DFT results

1. NiMnF4 in P21/c, ion: F, by: vacancy, directions: 3: r2SCAN+U (on a learned potential's structures, which DFT didn't relax again where its forces were small, with any size correction from that potential's own relaxations) (remark: here with no correction for the supercell's size) migration barrier for F by vacancies in all three directions 0.46 eV
2. CdNi3F8 in R-3, ion: F, by: vacancy, directions: 3: r2SCAN+U (on a learned potential's structures, which DFT didn't relax again where its forces were small, with any size correction from that potential's own relaxations) migration barrier for F by vacancies in all three directions 0.58 eV